HSE06@PBE predicts that rhombohedral KLiNbO6Ta in R3 has a theoretical smallest direct gap of 4.690 eV.
r2SCAN+SOC predicts that Si2GeC in P63mc has a density of states at the Fermi level of 0.174 states/eV per atom.
MACE-MPA-0 (machine-learned potential) predicts that orthorhombic Cd2S2SeSn2Te in Pmm2 has a lowest optical phonon at the zone centre (negative if imaginary) of -80.23 cm⁻¹.
LDA gives BiSbTe3 in Cm (remark: doubtful) a density of states within about 0.2 eV of the Fermi level of 0.071 states/eV per atom.
PBE0@PBE predicts that orthorhombic GeHf2O8Sn in Cmmm (under biaxial strain of +1.5% in the (010) plane) has a theoretical smallest direct gap of 4.266 eV.
PET-MAD-S 1.6 (machine-learned potential) predicts that trigonal indium aluminum nitride (In5AlN6) in P3m1 (under biaxial strain of -1.5% in the (0001) plane) has an energy relative to the unstrained cell of 5.737 meV/atom and a mean in-plane stress, positive in tension of -4.276 GPa.
LDA predicts that monoclinic Al2B3N2P3 in Cm (uniaxial strain ε = +1.5% along [010]) (remark: doubtful) has an energy relative to the unstrained cell of 2.404 meV/atom.
GGA-PBE predicts that monoclinic iron cobalt nickel boride (Fe2CoNiB4) in Pm (under biaxial strain of -1.5% in the (100) plane) has a density of states within about 0.2 eV of the Fermi level of 0.425 states/eV per atom, a spin polarisation near the Fermi level of -54.67 % and a largest spin moment on one atom of 0.840 μB.
MACE-MPA-0 (machine-learned potential) predicts that HfNbO4 in P-4m2 (-4.5% uniaxial strain along [100]) has an energy relative to the unstrained cell of 13.34 meV/atom and a uniaxial stress, positive in tension of -8.320 GPa.
GGA-PBEsol predicts that tetragonal AsBaFHg in P4/nmm has a theoretical band gap of 0.0 eV.
LDA predicts that monoclinic hafnium platinum telluride (HfPtTe4) in P2/m (at p = 4 GPa) has a density of states within about 0.2 eV of the Fermi level of 0.441 states/eV per atom.
GGA-PBEsol gives orthorhombic Cd2S2SeZn in Imm2 (uniaxial strain ε = -1.2% along [010]) a theoretical smallest direct gap of 1.049 eV.
GW (G0W0@PBE) predicts that monoclinic In2SSe in P21/m has a theoretical smallest direct gap of 1.734 eV.
GGA-PBE gives RuCoSi4 in R-3m (remark: doubtful: it includes the strain energy of another functional's geometry) a formation energy of -0.3 eV/atom.
GGA-PBE gives hexagonal barium manganese bismuth oxide (Ba2Mn2Bi2O) in P63/mmc (remark: not the ground state; doubtful: it includes the strain energy of another functional's geometry) a formation energy of -0.8 eV/atom.
r²SCAN predicts that hexagonal C2SiTi in P63mc has a theoretical band gap of 1.4 eV.
LDA gives Al2O3 in R3m (+1.5% biaxial strain in the (0001) plane, other dimensions held) a theoretical band gap of 3.9 eV. Experiment gives unstrained Al2O3 (phase not stated) a band gap of 8.8 eV.
GGA-PBEsol predicts that trigonal sodium palladium carbide (Na2PdC2) in P-3m1 (under biaxial strain of -1.2% in the (0001) plane) has an energy relative to the unstrained cell of 1.204 meV/atom and a mean in-plane stress, positive in tension of -0.851 GPa.
LDA predicts that cubic intermetallic LiMgIn2 in F-43m has a density of states within about 0.2 eV of the Fermi level of 0.495 states/eV per atom and a mean Fermi velocity of 9.215 10⁵ m/s.
GGA-PBEsol gives GaAl3N4 in Cm (-1% biaxial strain in the (001) plane) a mean electron effective mass of 0.28 m_e.
revTPSS predicts that cubic BiKNbO6Sr in F-43m (remark: doubtful: it includes the strain energy of another functional's geometry) has a formation energy of -2.1 eV/atom.
GLLB-SC predicts that rhombohedral LiNbO3 in R3c has a theoretical band gap of 6.0 eV. Measurements on it find a band gap of 4.2 eV (trigonal, single crystal).
PET-OMat-S (machine-learned potential) gives Al2AsSb in Cm (+1.6% biaxial strain in the (100) plane, other dimensions held) an energy relative to the unstrained cell of 5.556 meV/atom and a mean in-plane stress, positive in tension of 2.023 GPa.
PBE+U gives triclinic F3NbO2V in P-1 a largest spin moment on one atom of 1.890 μB.